Simulation summary

We ran HSEsol on the (010) facet of Ga₂MnWO₈ (Cmmm) (10.0 Å film) (remark: doubtful: it includes the strain energy of another functional's geometry) and found that its surface energy is 0.3 J/m2.
When the (010) facet of SrAuSbSe₃ (P2₁/m) (4.0 Å film) is calculated with HSE06 hybrid DFT (remark: doubtful: it includes the strain energy of another functional's geometry), the surface energy is 0.2 J/m2.
We ran r2SCAN+D3(BJ) on the (100) facet of Pd₄Au₃Sn (I4/mmm) (10.4 Å film) (remark: doubtful: it includes the strain energy of another functional's geometry) and found that its surface energy is 1.6 J/m2.
We ran BLYP on the (100) facet of K₂TlBr₃ (Immm) (9.3 Å film) (remark: doubtful: it includes the strain energy of another functional's geometry) and found that its surface energy is 0.1 J/m2.
We ran HISS on the (10-10) facet of ZrNiAl-type LaPdSn (19.7 Å film) (remark: doubtful: it includes the strain energy of another functional's geometry) and found that its surface energy is 1.1 J/m2.
We ran r2SCAN meta-GGA on the (10-10) facet of SrPt₂CuSi₂ (P-3m1) (7.2 Å film) and found that its surface energy is 1.6 J/m2.
We ran DFT (PBEsol) on the (11-20) facet of LaCu₂InO₄ (P-3m1) (7.2 Å film) and found that its surface energy is 0.6 J/m2.
When the (110) surface of Sc5Ru4Rh (P4/mmm) (6.7 Å film) is calculated with r2SCAN meta-GGA, the surface energy is 2.1 J/m2.
When the (100) facet of HfZrNb₂Sn₂ (I4mm) (4.0 Å film) is calculated with r2SCAN+SOC (remark: doubtful: it includes the strain energy of another functional's geometry), the surface energy is 2.0 J/m2.
We ran vdW-DF2 on the (11-20) surface of LaAuZnAs2 (P3m1) (6.5 Å film) (remark: doubtful: it includes the strain energy of another functional's geometry) and found that its surface energy is 0.6 J/m2.
When the (11-20) surface of Zr2WVC4 (R3m) (4.7 Å film) is calculated with r2SCAN meta-GGA, the surface energy is 3.1 J/m2.
When the (010) facet of W₄Mo₂C₃ (Cm) (4.5 Å film) is calculated with DFT (PBEsol), the surface energy is 3.5 J/m2.
When the (010) surface of Hf2ZrTiN2 (Amm2) (7.5 Å film) is calculated with MS-PBEl (remark: doubtful: it includes the strain energy of another functional's geometry), the surface energy is 2.3 J/m2.
When the (010) facet of Ag₃Al₅ (Cm) (4.4 Å film) is calculated with PET-OMat-S (machine-learned potential), the surface energy is 0.9 J/m2.
We ran PET-OMat-S (machine-learned potential) on the (010) facet of SiGe₂N₄ (P2₁/m) (4.5 Å film) and found that its surface energy is 2.2 J/m2.
When the (101) surface of Cs2TeCl4I2 (I4/mmm) (18.8 Å film) is calculated with HSE06 hybrid DFT, the surface energy is 0.0 J/m2.
When the (110) facet of Ta₂Nb₂Mn (I4/mmm) (8.9 Å film) is calculated with r2SCAN meta-GGA, the surface energy is 2.5 J/m2.
When the (110) surface of Y5CuIn4 (P4/mmm) (9.9 Å film) is calculated with WC (remark: doubtful: it includes the strain energy of another functional's geometry), the surface energy is 1.1 J/m2.
We ran r2SCAN meta-GGA on the (010) facet of Ca₃Mg₂In₂ (Immm) (10.0 Å film) and found that its surface energy is 0.8 J/m2.
We ran SevenNet-l3i5 (machine-learned potential) on the (110) facet of NaBa₂RuO₆ (Fm-3m) (8.7 Å film) and found that its surface energy is 0.6 J/m2.
We ran rMS-RPBEl on the (100) facet of Mg₂LaZn₂ (I4/mmm) (8.6 Å film) (remark: doubtful: it includes the strain energy of another functional's geometry) and found that its surface energy is 0.9 J/m2.
We ran HSE06 hybrid DFT on the (001) surface of RhPt8Al2 (C2/m) (11.8 Å film) (remark: doubtful: it includes the strain energy of another functional's geometry) and found that its surface energy is 1.9 J/m2.
When the (110) facet of Cs₂Zn₂STe₂ (C2/m) (12.4 Å film) is calculated with r2SCAN meta-GGA, the surface energy is 0.2 J/m2.
We ran PET-OMat-S (machine-learned potential) on the (110) facet of Sc₅Co₄Ga (P4/mmm) (6.6 Å film) and found that its surface energy is 1.5 J/m2.
We ran r2SCAN meta-GGA on the (100) surface of CsLiMgS2 (I-4m2) (8.3 Å film) and found that its surface energy is 0.5 J/m2.
When the (010) facet of AuSnInSe₃ (Cmcm) (13.9 Å film) is calculated with DFT-LDA (remark: doubtful: it includes the strain energy of another functional's geometry), the surface energy is 0.5 J/m2.
We ran PET-OMat-S (machine-learned potential) on the (100) surface of Mg3SSe2 (Immm) (5.7 Å film) and found that its surface energy is 0.9 J/m2.
We ran PET-OMat-S (machine-learned potential) on the (11-20) facet of LaZnAsN (R3m) (4.0 Å film) and found that its surface energy is 0.7 J/m2.
When the (11-20) facet of InSnSb (R3m) (8.5 Å film) is calculated with mBEEF (remark: doubtful: it includes the strain energy of another functional's geometry), the surface energy is 0.4 J/m2.
We ran MACE-MPA-0 (machine-learned potential) on the (110) facet of Y₃Pt₂Si₃ (Cmcm) (7.8 Å film) and found that its surface energy is 1.6 J/m2.
When the (10-11) facet of Pt₂Sn₃ (R-3c) (11.1 Å film) is calculated with MACE-MPA-0 (machine-learned potential), the surface energy is 0.8 J/m2.
When the (11-20) facet of SrMg₂Cu₂Sn₂ (R-3m) (11.2 Å film) is calculated with PET-MAD-S 1.6 (machine-learned potential), the surface energy is 0.9 J/m2.